formula & case & functional & net unpaired spin on all carbon atoms combined [electrons] & net unpaired spin on all fluorine atoms combined [electrons] & net unpaired spin on all silicon atoms combined [electrons] \\
\hline
4H-silicon carbide & carbon interstitial paired with a fluorine interstitial, 4H polytype, charge -2, spin 1/2, about Cs symmetry & r2SCAN on HSE06 geometries & 0.78 & 0.00 & 0.22 \\